We ran PBE+D3(BJ) on K2Na3CuSb2 (R3m) and found that its ΔE_mix vs. R-3m K5CuSb2 and R-3m Na5CuSb2 is -17.26 meV/atom.